clean GaAs(110) surface after addition of 1.5 Cl/nm², recoil ejection of GaCl from the surface, whole GaCl group kicked along the outward surface normal, 3 Ga–As bonds to the surface, group's Ga atom 1.79 Å below the topmost atom, 1.35 nm² cell, 0 K by PBEsol on r²SCAN geometries (remark: not checked against measurements) => unrelaxed removal energy of neutral GaCl (all atoms fixed) 3.58 eV
initially bare Mo(100), then modified (added N: 7.6 per nm²), recoil ejection of Mo from the surface, kick along the outward normal to the Mo atom, which has 9 Mo-Mo and 4 Mo-N bonds to the surface and lies 0.35 Å below the highest atom, 0.79 nm² cell at 0 K by RPBE on r²SCAN geometries (remark: the same calculation in r2SCAN missed its lab check on differences between elements' cohesive energies) => rigid dissociation energy for loss of neutral Mo (no atoms relaxed) 7.12 eV
clean Cu(111) + 4.6 O/nm², recoil ejection of O from the surface, outermost O atom with 3 O-Cu bonds to the surface, recoil along the outward surface normal, 0.66 nm² cell, 0 K by r2SCAN meta-GGA (remark: this method missed its lab check on differences between elements' cohesive energies) => rigid dissociation energy for loss of neutral O (no atoms relaxed) 4.77 eV
OH-covered a-HfO2 (6.7 per nm²), recoil ejection of H from the surface, topmost H, bonded to 1 surface O atom, initial velocity along the outward normal, 1.19 nm² supercell, T = 0 K by PBEsol on r²SCAN geometries (remark: not checked against measurements; a learned potential made the glass) => rigid dissociation energy for loss of neutral H (no atoms relaxed) 5.42 eV
initially bare Al(111), then modified (added F: 3.6 per nm²), recoil ejection of AlF from the surface, kick along the outward normal to the group AlF as a whole with ligands that it shared with its neighbours, which has 8 Al-Al and 1 F-Al bonds to the surface and whose Al lies 3.72 Å below the highest atom, 0.83 nm² cell at 0 K by r2SCAN meta-GGA (remark: this method missed its lab check on differences between elements' cohesive energies) => unrelaxed removal energy of neutral AlF (all atoms fixed) 3.83 eV
fluorinated α-Al2O3(0001), with 15.3 bridging F per nm², then modified (O replaced by 2 F: 2.2 per nm²), recoil ejection of AlF from the surface, kick along the outward normal to the group AlF as a whole, which has 4 Al-F bonds to the surface and whose Al lies 1.34 Å below the highest atom, 1.37 nm² cell at 0 K by r²SCAN+rVV10 on r²SCAN geometries (remark: not checked against measurements) => unrelaxed removal energy of neutral AlF (all atoms fixed) 13.67 eV
H-terminated Si(100)-(2×1) (initially one H per dimer atom) with 5.1 H atoms per nm² replaced by Br, recoil ejection of SiBr from the surface, COM kick to SiBr along the outward normal, 3 Si-Si bonds to slab, group's Si at depth 2.08 Å from topmost atom, A_cell = 1.18 nm², T = 0 K by PBEsol on r²SCAN geometries (remark: the same calculation in r2SCAN missed its lab check on differences between elements' cohesive energies) => unrelaxed removal energy of neutral SiBr (all atoms fixed) 6.17 eV
reconstructed NH2- and NH-terminated amorphous Si3N4 surface with 0.9 HCl/nm² added, recoil ejection of Cl from the surface, momentum imparted along the outward normal to Cl lying 0.42 Å below the uppermost atom and held to the surface by 1 Cl-Si bond, 1.16 nm² surface cell at 0 K by r²SCAN+rVV10 on r²SCAN geometries (remark: not checked against measurements; a learned potential made the glass) => rigid dissociation energy for loss of neutral Cl (no atoms relaxed) 5.13 eV
initially bare TiN(100), then modified (added O: 8.4 per nm²), recoil ejection of N from the surface, kick along the outward normal to the N atom, which has 3 N-Ti bonds to the surface and lies 2.26 Å below the highest atom, 0.71 nm² cell at 0 K by PBEsol on r²SCAN geometries (remark: not checked against measurements) => rigid dissociation energy for loss of neutral N (no atoms relaxed) 7.98 eV
fluorinated monoclinic ZrO2(-111), with 18.0 F per nm², recoil ejection of O from the surface, kick 25° from the outward normal at a random open azimuth to the O atom, which has 3 O-Zr bonds to the surface and lies 1.89 Å below the highest atom, 1.33 nm² cell at 0 K by PBEsol on r²SCAN geometries (remark: not checked against measurements) => rigid dissociation energy for loss of neutral O (no atoms relaxed) 9.85 eV
initially bare cubic TaN(100), then modified (N replaced by O: 7.8 per nm²), recoil ejection of O from the surface, outermost O atom with 2 O-Ta bonds to the surface, recoil along the outward surface normal, 0.77 nm² cell, 0 K by r2SCAN meta-GGA (remark: not checked against measurements) => rigid dissociation energy for loss of neutral O (no atoms relaxed) 8.71 eV
α-cristobalite SiO2(101) (4.9 single Si–OH per nm²) modified with HF at 0.6 nm⁻², recoil ejection of SiF from the surface, whole SiF group kicked along the outward surface normal, 3 Si–O bonds to the surface, group's Si atom 3.13 Å below the topmost atom, 1.63 nm² cell, 0 K by RPBE on r²SCAN geometries (remark: not checked against measurements) => unrelaxed removal energy of neutral SiF (all atoms fixed) 14.77 eV
initially bare MgO(100), then modified (O replaced by 2 F: 2.8 per nm²), recoil ejection of MgF4 from the surface, kick along the outward normal to the group MgF4 as a whole with ligands that it shared with its neighbours, which has 4 F-Mg bonds to the surface and whose Mg is outermost, 1.41 nm² cell at 0 K by r²SCAN+rVV10 on r²SCAN geometries (remark: not checked against measurements) => unrelaxed removal energy of neutral MgF4 (all atoms fixed) 16.67 eV
fluorinated rutile SnO2(110), with 4.7 terminal F and 4.7 bridging F per nm², recoil ejection of F from the surface, topmost F, bonded to 1 surface Sn atom, initial velocity along the outward normal, 1.29 nm² supercell, T = 0 K by PBEsol on r²SCAN geometries (remark: not checked against measurements; not converged with the k-mesh) => rigid dissociation energy for loss of neutral F (no atoms relaxed) 4.27 eV
bare tetragonal SrTiO3(001), TiO2-ended, recoil ejection of Sr from the surface, kick along the outward normal to the Sr atom, which has 12 Sr-O bonds to the surface and lies 1.85 Å below the highest atom, 1.21 nm² cell at 0 K by HSE06 on r²SCAN geometries (remark: not checked against measurements) => rigid dissociation energy for loss of neutral Sr (no atoms relaxed) 11.51 eV
Si0.5Ge0.5(100)-(2×1), with one H on each dimer atom, then modified (added O: 3.3 per nm²), recoil ejection of SiH from the surface, kick along the outward normal to the group SiH as a whole, which has 1 Si-Ge and 2 Si-O bonds to the surface and whose Si lies 1.36 Å below the highest atom, 1.22 nm² cell at 0 K by r²SCAN+rVV10 on r²SCAN geometries (remark: not checked against measurements) => unrelaxed removal energy of neutral SiH (all atoms fixed) 11.06 eV
initially bare Ru(0001), then modified (added Cl: 7.9 per nm²), recoil ejection of RuCl from the surface, kick along the outward normal to the group fragment of 1 Ru and 1 Cl as a whole with ligands that it shared with its neighbours, which has 9 Ru-Ru, 2 Ru-Cl and 2 Cl-Ru bonds to the surface and whose Ru lies 2.09 Å below the highest atom, 0.76 nm² cell at 0 K by r2SCAN meta-GGA (remark: this method missed its lab check on differences between elements' cohesive energies) => frozen-atom removal energy (to take neutral fragment of 1 Ru and 1 Cl far away with every atom frozen) 8.03 eV